{"compound": "InGaZnO4 quenched into the amorphous state at 270 K ps⁻¹", "system": "O atom (bonded to 2 In, 1 Ga and 1 Zn at 2.02 to 2.15 Å), quenched sample no. 3, free of defects", "method": "r²SCAN with semicore states", "remark": "such values missed their lab check; a learned potential made the glass", "quadrupole coupling C_Q of ¹⁷O [MHz]": -2.94}